We ran HSE06 hybrid DFT on Hf replacing Eu (Hf_Eu) in fergusonite-type EuNbO4 (1 in 4) (remark: doubtful: it includes the strain energy of another functional's geometry) and found that its substitution energy is -0.78 eV.
We ran rVV10 on Fe replacing Mn (Fe_Mn) in Mn2GeBr6 in C2/m, monoclinic (1 in 8) (remark: doubtful: it relaxed to a cell whose proportions differ from the given one's by over 8%) and found that its substitution energy is 1.09 eV.
When Al replacing Zn (Al_Zn) (12-fold site) in Sc2Cu2Zn3 in C2/m, monoclinic (1 in 12) is calculated with PET-OMat-S (machine-learned potential), the substitution energy is -0.22 eV.
We ran vdW-DF-cx on Sn replacing Al (Sn_Al) in B20 PdAl (1 in 16) (remark: doubtful: it includes the strain energy of another functional's geometry) and found that its substitution energy is 0.96 eV.
We ran DFT-LDA on Bi replacing Se (Bi_Se) (site 1 of 2) in 3R-NbSe2 (1 in 32) (remark: doubtful: it includes the strain energy of another functional's geometry) and found that its substitution energy is 1.40 eV.
When I replacing Se (I_Se) in ordered GeS1.5Se0.5 in Cm, monoclinic (1 in 6) is calculated with MACE-MPA-0 (machine-learned potential) (remark: doubtful: it includes the strain energy of another functional's geometry), the substitution energy is 0.61 eV.
When Cu replacing Mo (Cu_Mo) in MoAl5 in P6322, hexagonal (1 in 8) is calculated with HSE06 hybrid DFT (remark: doubtful), the substitution energy is 2.34 eV.
When Zr replacing Y (Zr_Y) (5-fold site) in Y4C5 in Pbam, orthorhombic (1 in 16) is calculated with rev-vdW-DF2 (remark: doubtful: it includes the strain energy of another functional's geometry), the substitution energy is -0.61 eV.